1. Al₄As₂GaN₃ in P1, no. 1: r2SCAN+D3(BJ) (remark: doubtful: it includes the strain energy of another functional's geometry) energy of formation -0.82 eV/atom
2. Ge₂HfSi₄Ti₃V₂ in Pmm2, no. 25: optB86b-vdW (remark: doubtful: it includes the strain energy of another functional's geometry) energy of formation -0.39 eV/atom
3. TiTa4Mn5 in P4/mmm: HSE06 (remark: doubtful: it includes the strain energy of another functional's geometry) energy of formation 0.38 eV/atom
4. Au₂Ga₂HfLa in P6̄m2, no. 187: PBEsol energy of formation -0.70 eV/atom
5. Fe₇InN₂ in Fm3̄m, no. 225: PBEsol energy of formation -0.10 eV/atom
6. Hf2TaRu in P4/mmm: rVV10 (remark: doubtful: it includes the strain energy of another functional's geometry) energy of formation -0.32 eV/atom
7. tin arsenide (SnAs) in R3m, no. 160: rVV10 energy of formation -0.03 eV/atom
8. FPRuSr in P4/nmm, no. 129: r2SCAN+SOC (remark: doubtful: it includes the strain energy of another functional's geometry) energy of formation -2.27 eV/atom
9. BaPPd in P6₃/mmc, no. 194: MACE-MPA-0 (machine-learned potential) energy of formation -0.94 eV/atom
10. CoGaLiTa in F4̄3m, no. 216: r2SCAN energy of formation -0.28 eV/atom
11. SrGeN2 in P21/c: SCAN+rVV10 (remark: doubtful: it includes the strain energy of another functional's geometry) energy of formation -0.78 eV/atom
12. NiRuSi in Pnma, no. 62: r2SCAN energy of formation -0.53 eV/atom